Computed values

Calculations on corundum-type In2O3 (+4.5% shear deformation between [1-100] and [0001]) with r2SCAN+D3(BJ) yield a m_e* of 0.19 m₀. In the lab, unstrained In2O3 (Ia-3) shows an electron mass of 0.3 m_e (crystalline). With PBEsol, we obtain for AlSb (F-43m, #216) ((111) plane strained biaxially by +3%, remaining dimensions unchanged) a m_e* of 0.16 m₀. In experiments on unstrained AlSb (zincblende, F-43m), the electron mass is 0.29 m_e (conductivity). Calculations on ZnAlGaSe4 (I-4, #82) with PBEsol yield a m_e* of 0.16 m₀. With r2SCAN, we obtain for Mg2In2O5 (C2/m, #12) a m_e* of 0.28 m₀. Calculations on CsPbFBr2 (P4/mmm) (-2.25% uniaxial strain along [110], other dimensions held) with rev-vdW-DF2 yield a m_e* of 0.24 m₀. With PBEsol, we obtain for ordered AlP0.5As0.5 (Pmn21, #31) (remark: doubtful) a m_e* of 0.31 m₀. With r2SCAN, we obtain for ordered AlP0.6As0.4 (R3m, #160) a m_e* of 0.33 m₀. With r2SCAN, we obtain for HfTiO4 (P-421m) (-1% uniaxial strain along [100]) (remark: doubtful) a m_e* of 3.61 m₀. With PBEsol, we obtain for ordered Sn0.25Ge0.25Si0.5O2 (Imm2, #44) (-1% isotropic strain within the (010) plane) a m_e* of 0.32 m₀. Calculations on InB2AlN4 (P-4m2) with PBE yield a m_e* of 0.37 m₀. With GFN1-xTB (tight binding), we obtain for a sheet of W2Mo2S7Se (+2% biaxial strain in its plane) a m_e* of 0.46 m₀. With r2SCAN, we obtain for K3Sb2Cl9 (P321) (-1.5% biaxial strain in the (0001) plane) a m_e* of 0.97 m₀. With PBE, we obtain for ordered Hf0.25Zr0.75O2 (I-42m, #121) (+0.8% isotropic strain within the (110) plane) a m_e* of 0.87 m₀. With PBEsol, we obtain for YTaO4 (Cmmm, #65) (remark: doubtful) a m_e* of 0.85 m₀. Calculations on Pb2HfSnO6 (Fm-3m) (at 4.5 GPa) with PBE yield a m_e* of 0.29 m₀. With PBEsol, we obtain for ordered W0.5Mo0.5O3 (Fm-3m, #225) (-1.2% isotropic strain within the (001) plane) (remark: doubtful: the gap is so narrow that the bands may be inverted) a m_e* of 0.21 m₀. With PBEsol, we obtain for Ba2Hf7S16 (R-3) a m_e* of 1.67 m₀. With revPBE, we obtain for half-Heusler ScPtSb (F-43m) a m_e* of 1.16 m₀. With LDA+U, we obtain for MgSn2O5 (Cmcm, #63) a m_e* of 0.26 m₀. Calculations on ordered ZnS0.5Te0.5 (P3m1, #156) with PBEsol (remark: doubtful: the gap is so narrow that the bands may be inverted) yield a m_e* of 0.12 m₀. With r2SCAN, we obtain for Al3PAs2 (Imm2) (-0.5% uniaxial strain along [010]) (remark: doubtful) a m_e* of 0.32 m₀. Calculations on Ba2SnTiO6 (P4mm, #99) (+3% shear deformation between [001] and [100]) with r2SCAN yield a m_e* of 0.52 m₀. With PBE, we obtain for HfSi4C5 (R3m, #160) a m_e* of 0.94 m₀. With r2SCAN+D3(BJ)-ATM, we obtain for MgIn2HfO6 (P-3m1, #164) a m_e* of 0.33 m₀.